Simulation summary

formula, space group, functional, bulk modulus [GPa]
tetragonal Sn2Mg2Ba, P4/nmm, r²SCAN, 41
orthorhombic Au5Ag3, Cmmm, r²SCAN, 134
orthorhombic Fe2CrMgB4, Pmmm, GGA-PBEsol, 191
cubic Zn2Ti3O, P4132, r²SCAN+rVV10, 155